Calculated properties

- α-cristobalite SiO2(101) surface with 4.9 single silanol groups per nm², band of the twist of NH2 bonded to N and Ru (mixed with the bend of NH bonded to N and Ru; rock of NH2 bonded to N and Ru; one mode per cell) at the reacting site after the step O-Ru(EtCp)* + N2H4 → O-Ru(NHNH2)* + EtCpH (earlier: Ru(EtCp)(dmpd) binds at O-H and loses dmpd as Hdmpd; dmpd = 2,4-dimethylpentadienyl), computational cell 1.6 nm² in area: r2SCAN+rVV10 (remark: not checked against measurements; the product may have lower forms) IR intensity per cell with the field normal to the surface 0.8 km/mol
- the gas-phase dissociation YCl2(NHtBu) → YCl2 + NHtBu: B2GP-PLYP-D3(BJ)//ωB97X-D3(BJ) (remark: not checked against measurements) bond dissociation energy at 0 K 4.11 eV
- W_2 on graphene, non-reacted adsorption configuration: rev-vdW-DF2 (remark: the same calculation in r2SCAN+rVV10 missed its lab check) energy difference between heaped or upright and flat-lying structures (former minus latter) -0.16 eV
- amorphous In-Ga-Zn oxide (In:Ga:Zn = 1:3:6), Zn atom (neighbours O at 1.90, 1.91, 1.98 and 2.06 Å; nearest metal Ga at 2.87 Å; 2.47 Å from the defect) at an O vacancy (charge +2; the missing O was bonded to 1 In and 3 Zn; nearest metals Zn at 2.0 Å, Zn at 2.0 Å, In at 2.4 Å, Zn at 2.5 Å and Zn at 2.9 Å): LAK ΔSCF on r2SCAN geometries (remark: not checked against measurements; a learned potential made the glass; without the cell's charged background, about 0.2 eV higher per unit of positive charge) Zn 2p chemical shift in binding energy, referenced to the average of all Zn sites in the defect-free film 0.29 eV
- amorphous ternary oxide containing indium and gallium in a mole ratio of 1 to 2, H atom (neighbours In at 1.87 Å (which has 5 O), In at 1.96 Å (6 O); nearest O at 2.39 and 2.44 Å) at an O vacancy with one H 2.5 Å away (charge 0; as H on metal; the missing O was bonded to 1 In and 3 Ga; the metals nearest to the vacant site are Ga at 1.8 Å, Ga at 2.0 Å, Ga at 2.3 Å, In at 2.6 Å and Ga at 3.2 Å): LAK on r2SCAN geometries (remark: not checked against measurements; a learned potential made the glass; this form is never the stable one in HSE06) ¹H Fermi contact hyperfine coupling 46.6 MHz, ¹H hyperfine coupling tensor principal component (smallest in magnitude) 44.0 MHz, principal ¹H hyperfine coupling constant of intermediate magnitude 44.6 MHz, principal ¹H hyperfine coupling constant of greatest magnitude 51.3 MHz
- pre-reactive complex of the abstraction Nb(CH3)3Cl2 + CH3 → Nb(CH3)3Cl + CH3Cl in the gas phase, calculated as a doublet: r2SCAN-D4//ωB97X-D3(BJ) (remark: not checked against measurements) enthalpy relative to the separated reactants at 298 K 1.2 kJ mol⁻¹
- amorphous HfO2 with 6.7 OH per nm², then modified (added HF: 0.8 per nm²), recoil ejection of F from the surface, F recoil perpendicular to and away from the surface, site 0.48 Å below the outermost atom, 1 F–Hf surface bond, cell area 1.19 nm², 0 K: r²SCAN (remark: a learned potential made the glass) F–Hf bond length to the surface before the recoil 1.97 Å, pre-recoil Bader charge QB of the F that receives the kick -0.75 e, mean partial charge from Bader analysis on the hafnium attached to it before momentum transfer 2.69 e
- the gas-phase ligand exchange Ta((CH3)3CN)(N(CH3)2)3 + Al(CH3)2Cl → Ta((CH3)3CN)(N(CH3)2)2Cl + Al(N(CH3)2)(CH3)2: ωB97X-D3(BJ) reaction entropy ΔSr (298 K, 1 bar) -1.4 J/(mol K), reaction zero-point energy change ΔE_ZPE 3.1 kJ mol⁻¹
- Si dangling bond (backed by two Si and one Ge) with P in place of the Si near the interface of SiO2 on Si0.5Ge0.5(001) strained to Si, at a depth of 0.8 Å in the Si0.5Ge0.5 from interface 2: HSE06 (remark: one site in one model; not checked against measurements) passivation reaction energy (negative if exothermic) exchanging atoms with black P and Si (Fermi level at mid-gap of Si0.5Ge0.5) -1.30 eV
- amorphous ternary oxide containing indium and zinc in a mole ratio of 5 to 1, H atom (neighbours Zn at 1.75 Å (which has 4 O), In at 2.06 Å (5 O), In at 2.13 Å (5 O), In at 2.30 Å (4 O); nearest O at 2.41 and 2.47 Å) at an O vacancy with one H 3.4 Å away (charge -1; as H on metal; the missing O was bonded to 3 In and 1 Zn; the metals nearest to the vacant site are In at 1.7 Å, In at 2.0 Å, In at 2.4 Å, In at 2.5 Å and Zn at 3.7 Å): r²SCAN (remark: such values missed their lab check, which had only other elements; a learned potential made the glass; the structure isn't a minimum in HSE06; it may ionize in a larger cell; metals trap two of the electrons, and in HSE06 such forms are almost never as stable as charge +1) ²H C_Q 0.020 MHz, electric field gradient asymmetry parameter 0.82
- Si–O bond cleavage in SiF3-OGa(OH)2(H2O) (gallium silicate cluster model) by HF with H3O⁺ in aqueous solution, reactants plus 3 explicit H2O, preformed etchant complex conc. 1 M, associative mechanism: ωB97M-V/C-PCM//B3LYP-D4 (remark: this method missed its lab check; the metal has fewer neighbors than in many solids, so may react far more easily than its film; the metal may hold too few waters; forms with a further bridge, which can be much lower, were left out) activation free energy at 25 °C (largest rise from the reactants or any earlier minimum) 35.6 kJ mol⁻¹, log10(k_Eyring/s⁻¹) per bond at 25 °C with 1 mol/L pre-associated etchant 6.6
- a single Al adatom at a close-packed step of W(110): transition-state theory on RPBE with r2SCAN+rVV10's prefactor (remark: the same calculation in r2SCAN+rVV10 missed its lab check on barriers) hopping rate per path for step descent at 25 °C 0.045 s⁻¹, hopping rate per path for step descent at 100 °C 32 s⁻¹, hopping rate per path for step descent at 250 °C 56000 s⁻¹, hopping rate per path for step descent at 400 °C 3.5e+06 s⁻¹
- cubic ZnS, Fe_i: HSE06 (remark: a lower state may be missing; less sure for a partly filled d or f shell; the host's gap may be too narrow; this method missed its lab check) charge-state transition level (2+/+) referenced to the VBM 1.48 eV, charge-state transition level (2+/+) under the CBM 1.90 eV, charge-state transition level (+/0) referenced to the VBM 3.26 eV, charge-state transition level (+/0) under the CBM 0.11 eV
- Ni(CO)4* → Ni(CO)3* + CO* on the Al/Ni-terminated NiAl(110) surface with 12.8 preadsorbed Al atoms/nm², slab area 0.94 × 10⁻¹⁴ cm² per cell: r2SCAN+rVV10//rev-vdW-DF2 (remark: the same calculation in rev-vdW-DF2 missed its lab check on clean surfaces' barriers; the saddle has no imaginary mode on a rigid slab; the surface itself rearranges; the clean surface was searched harder than the layer; the clean surface's value is doubtful) change in transition-state energy from the clean surface, with both energies relative to the gas 1.96 eV
- Ge(111), with one H on each top Ge atom, etch step (*Ge)SiH3 + HCl(g) → *GeH + SiH3Cl(g) (HCl breaking the last Si-Ge back bond), 1.25 nm² cell: RPBE//r2SCAN+rVV10 (remark: not checked against measurements) reactant adsorption energy (negative if bound) 0.04 eV, ΔE (separated reactants → separated products) -0.61 eV, reaction energy ΔEr (free reactants to adsorbed products, desorption excluded) -0.45 eV, desorption energy of the gas-phase product -0.16 eV
- alpha-aluminium oxide, Bi substituting for Al, charge +1, spin 1/2, about C3 symmetry, nucleus: O with 4 Al at 1.83 to 2.00 Å, 4.2 Å from the atom with the most spin, mean of 3 alike: DD-PBE0 on HSE06 geometries (remark: the sign means little, as η is near 1) ¹⁷O nuclear quadrupole coupling e²Qq/h -2.12 MHz
- amorphous In-Ga-Zn-O (In:Ga:Zn = 2:1:3), Zn atom (bonded to 5 O at 2.00 to 2.14 Å), quenched, defect-free, sample ID 7: HSE06 on r2SCAN geometries (remark: such values missed their lab check; a learned potential made the glass) nuclear quadrupole coupling constant C_Q of ⁶⁷Zn 7.8 MHz
- MIM capacitor with TiN(001) electrodes, amorphous HfO2 and amorphous SiO2 dielectrics and 1.7 added O per nm², O atom (bonded to 3 Hf at 1.98 to 2.45 Å; 2.7 Å from the defect's centre; 2.6 Å into the amorphous HfO2 from the electrode's outer plane) at a Ti vacancy (in the electrode's outer plane against the amorphous HfO2) in a stack: PBEsol ΔSCF on r2SCAN geometries (remark: atoms' shifts narrowly missed their lab check; one small model of the interface; the stack has a lower, rebuilt form; the shift's zero is unsure by a few tenths of an eV) ΔBE(O 1s) vs. the defect-free a-HfO2 average at 3–5.5 Å from the metal -0.88 eV, O 1s core-level shift in the initial-state approximation, referenced to the average over sites 3–5.5 Å from the metal in defect-free a-HfO2 -0.78 eV, final-state contribution to the O 1s core-level shift relative to the average line 3 to 5.5 Å from the metal in defect-free amorphous HfO2 -0.10 eV
- Si0.5Ge0.5(100)-(2×1), with one Cl on each dimer atom, Al atom (in CH3AlCl; bonded to C and Cl, and to 2 Cl of the surface) of reacted AlMe2Cl (split into CH3AlCl2 (with Cl from the slab, on Cl) and CH3 (on Si)), coverage 0.82 per nm²: HSE06 ΔSCF on r2SCAN+rVV10 geometries (remark: its lab check passed, but had no case like this; one random arrangement of the alloy; its calibration, in a metal, may not carry over; other products may be lower) Al 2p3/2 core-level binding energy (CLBE, from the surface's pre-adsorption vacuum level, aligned to one measured peak) 79.73 eV
- aqueous [Cd(C3H3O4)(H2O)5]⁺, octahedral, singlet, ligand bound by 1 carboxyl O, protonated at carboxyl O; ligand, in any protonation state: malonate: ωB97M-V/SMD//B3LYP-D4 with 12 explicit outer waters total intrinsic atomic orbital (IAO) charge on the outer waters 0.30 e
- Ti(NMe2)4 adsorbed on hydroxylated bixbyite In2O3(111), with 3.4 bridging OH per nm², coverage 0.56 × 10¹⁴ cm⁻², molecular state: r2SCAN+rVV10 (remark: a bond of the surface opens) length of the shortest adsorbate-to-surface N-In bond 2.40 Å, length of the shortest adsorbate-to-surface Ti-O bond 2.01 Å, largest-magnitude change in Ti-N bond length on adsorption (signed) 0.238 Å, largest-magnitude change in C-N bond length on adsorption (signed) 0.038 Å, largest-magnitude change in C-H bond length on adsorption (signed) -0.011 Å
- gaseous AlCl2(OCH2CF3), name: dichloro(2,2,2-trifluoroethoxo)aluminium: CCSD(T)//ωB97X-D3(BJ) (remark: not checked against measurements) vertical ionization energy 11.46 eV, adiabatic ionization energy (AIE) 10.70 eV, adiabatic electron affinity (AEA) 1.19 eV, vertical photodetachment energy of the anion 2.89 eV
- aqueous Si-Ge scission with HF as the etching species (Si(GeH3)(OH)2-GeH3 cluster for SiGe), no further explicit waters, etchant at 1 mol/L, an alternative to the lowest path found, dissociative path: LC-ωPBE-D3(BJ)/SMD//B3LYP-D4 (remark: this method missed its lab check; ωB97M-V's barriers for Ge and SiGe are far above those from measured etch rates) activation free energy at 25 °C (largest rise from the reactants or any earlier minimum) 170.7 kJ mol⁻¹
- bilayer of BiTeCl (Te-Bi-Cl from the bottom) sliding from AbC AbC to AbC BcA stacking, stacking sequence read from the bottom up, capital letters denote anions: LDA (remark: not checked against measurements) a (fixed at the monolayer value) 4.183 Å, change in electrostatic potential difference across the slab (vacuum above minus vacuum below) 81.0 mV, out-of-plane 2D switchable polarisation (magnitude of ΔPz/2) 0.358 pC/m, sliding barrier out of AbC AbC stacking 25.23 meV per unit cell, energy barrier per unit area for interlayer sliding away from AbC AbC stacking 1.665 meV/Å², energy barrier for sliding out of AbC BcA stacking 18.94 meV per unit cell
- Ge(SiH3)(OH)2-SiH3 (SiGe cluster model) + H2O at TS1 of aqueous Ge-Si bond cleavage, 4 further explicit waters, in pure water, associative path; at this point: Ge-O forms and 2 H transfers: B3LYP-D4/C-PCM Ge-Si bond distance (bond to the leaving group) 2.401 Å, imaginary frequency (absolute value) 804 cm-1, bond-forming Ge–O distance 2.083 Å, angle between the forming bond and the leaving-group bond 86 °
- amorphous In-Ga-Zn-O (In:Ga:Zn = 1:2:1), O atom (of a hydroxyl; neighbours Ga at 1.89 Å (which has 4 O), Ga at 1.99 Å (5 O); H at 0.980 Å; 0.98 Å from the defect) at interstitial H (charge -1; as a hydroxyl; nearest metals Ga at 2.4 Å, Ga at 2.4 Å, In at 2.8 Å, Ga at 2.9 Å and Ga at 3.0 Å): r²SCAN (remark: not checked against measurements; a learned potential made the glass; it may ionize in a larger cell; metals trap two of the electrons, and in HSE06 such forms are almost never as stable as charge +1; includes a lasting rearrangement of the glass; without the cell's charged background, about 0.2 eV higher per unit of positive charge; with the core hole its sign may differ) initial-state contribution to the O 1s binding energy shift from the average over O atoms in the defect-free film 1.32 eV, initial-state oxygen 1s core-electron binding energy minus that of the same atom without the defect 1.39 eV
- wurtzite AlN (#186), (C_N + Ga_Al) complex, charge -1, C3v symmetry, atom: the defect's C, with 3 Al and 1 Ga as neighbours: r²SCAN Einstein wavenumber ν̃_E in the stiffest direction with the remaining atoms held fixed 781 cm-1, single-atom vibrational frequency along the axis of intermediate stiffness with all other atoms frozen 779 cm-1, Einstein wavenumber along the softest principal axis (all other atoms fixed) 725 cm-1
- amorphous ternary oxide containing gallium and zinc in a mole ratio of 2 to 1, O atom (bonded to 2 Ga and 1 Zn; 2.98 Å from the defect) at an O vacancy holding one H (charge +1; as H on metal; the missing O was bonded to 3 Ga; nearest metals Ga at 1.6 Å, Ga at 2.7 Å, Ga at 3.2 Å, Ga at 3.4 Å and Zn at 3.4 Å): r²SCAN (remark: not checked against measurements; a learned potential made the glass; without the cell's charged background, about 0.2 eV higher per unit of positive charge; with the core hole its sign may differ) initial-state contribution to the O 1s binding energy shift from the average over O atoms in the defect-free film 0.11 eV, initial-state oxygen 1s core-electron binding energy minus that of the same atom without the defect 0.13 eV
- gaseous AsI2, name: arsenic diiodide: binary-encounter-Bethe (BEB) theory on G0W0 levels//ωB97X-D3(BJ) (remark: not checked against measurements) E(σ_max) for electron-impact ionization 52 eV
- gaseous ZrCl2(OH)2, name: dichlorodihydroxozirconium: binary-encounter-Bethe (BEB) theory on G0W0 levels//ωB97X-D3(BJ) (remark: not checked against measurements) electron-impact TICS at 100 eV 14.8 Å², electron-impact TICS at 200 eV 11.9 Å², electron-impact TICS at 500 eV 7.07 Å², electron-impact TICS at 1000 eV 4.30 Å²
- pristine Rh(111), ordered monolayer of the phosphonic acid C18H39O3P (R-PO(OH)2 → RPO3H* + ½ H2, R = octadecyl), Γ = 3.22 molecules nm⁻², 1/cell: rev-vdW-DF2 (remark: this kind of calculation missed its lab check; such changes were mostly too negative) Φ_coated − Φ_uncoated -1.66 eV
- diamond cubic Si, (In_Si + Cr_i) complex, charge +1, spin 2, about Cs symmetry, nucleus: Si with 4 Si at 2.32 to 2.36 Å, 4.84 Å from the atom with the most spin, mean of 2 alike: HSE06 integrated spin magnetization in the atom's Voronoi volume 0.005 electrons, site-projected net spin of s character (PAW sphere) 0.002 electrons, p-orbital spin population in the atom's PAW sphere -0.002 electrons, d-orbital spin population in the atom's PAW sphere 0.001 electrons